DFT results

TASK gives TiAg3NaTe4 in #215 a direction-averaged hole mass m_h (harmonic mean) of 0.537 m_e.

DFT (PBEsol) predicts that HfAlS2 in R-3m (remark: without LO-TO splitting) has a highest phonon wavenumber at q = 0 (without LO–TO splitting) of 362 cm⁻¹.

DFT (r2SCAN) predicts that GdVO4 in I41/amd has a largest atomic spin magnetic moment of 6.750 Bohr magnetons.

GFN1-xTB (tight binding) gives Al2In4NP5 in #6 a volume of 23.0 Å³ per atom.

DFT (PBEsol) predicts that a sheet of InTe has a calculated min. direct gap of 1.729 eV.

HSE06+BSE gives C3H7NO2 in #2 (at p = 2 GPa) a binding energy E_bind of the lowest momentum-direct exciton of 3.283 eV, an E_opt (first bright exciton) of 5.931 eV and an index of refraction n at a wavelength of 589 nm accounting for electron-hole attraction of 1.657.

DFT (r2SCAN) gives Ti5Ni3 in P4/mmm (+1.2% biaxial strain in the (001) plane) a (001) out-of-plane strain of -1.876 %.

PBEsol+D3 gives Sb2SSeTe in #12 (-3% (100) biaxial strain) an energy difference ΔE with respect to the unstrained lattice of 14.20 meV atom⁻¹ and an average in-plane stress (σ_xx + σ_yy)/2 (tensile > 0) of -2.962 GPa.